DFT results

compound  symmetry  method  result
Cu2InAlSe2S2  C2, no. 5  r²SCAN  effective hole mass along a direction tilted 13° from the normal to the a–b plane 1.1 m0; hole effective mass along the b axis 1.2 m0; m_h at 13° to [100] 1.7 m0
Sr4AsPCl2  P2/m, no. 10  r2SCAN+rVV10  hole effective mass along the b axis 0.95 m0; effective hole mass along a direction tilted 18° from the normal to the a–b plane 4.2 m0; m_h at 18° to [100] 7.6 m0
LiBa3RuO6  R-3c, no. 167  r²SCAN  effective hole mass parallel to the ab plane 18 m0; c-axis hole effective mass 14 m0
Tl3Mg2NpSe6  C2/m, no. 12  r2SCAN+rVV10  c-axis hole effective mass 0.75 m0; hole effective mass along the b axis 1.7 m0; hole effective mass perpendicular to the bc plane 1.7 m0